{"formula": "trigonal lithium cerium copper phosphide (LiCeCu2P2)", "sg": "No. 164", "xc": "PBEsol", "lattice constant a [Å]": 3.953, "lattice constant c [Å]": 6.637, "density [g/cm³]": 6.214, "mean distance to the nearest neighbour [Å]": 2.455, "shortest distance between two atoms [Å]": 2.325}
{"formula": "trigonal Sc3Ir3BGe2", "sg": "No. 157", "xc": "r2SCAN", "density of states within about 0.4 eV of the Fermi level [states/eV per atom]": 0.284}
{"formula": "gray tin (tin)", "case": "C_Sn, 1 in 32", "xc": "vdW-DF-cx", "remark": "doubtful: it includes the strain energy of another functional's geometry", "substitution energy [eV]": 2.97}
{"formula": "tetragonal Ti-Au-Ga compound Ti4AuGa3", "sg": "No. 123", "xc": "BEEF-vdW", "density of states within about 0.4 eV of the Fermi level [states/eV per atom]": 0.811}